Simulation summary

The (101) surface of MoSi2-type Hf2Cu [I4/mmm] was studied in r2SCAN meta-GGA, where its surface energy σ equals 2.22 J m-2.

A (001)-oriented surface of γ-titanium aluminide was studied in r2SCAN meta-GGA, where its surface energy σ equals 2.33 J m-2.